First-principles data

vdW-DF3-opt1 predicts that the (110) facet of Ag1 Al5 Ti4 (#123) (4.0 Å slab) has a work function φ of 4.04 eV.

SCAN+rVV10 gives a (001) thin film of Ca1 Rh1 Sn2 (thickness: approx. 15 Å) a work function φ of 4.15 eV.

WC gives the (110) facet of Fe3 Mn1 Ni3 Pt1 (#99) (7.3 Å slab) a work function φ of 4.44 eV.

LDA predicts that the (100) surface of Ag2TeI4 (I4/m) (4.0 Å film) has a work function φ of 5.88 eV.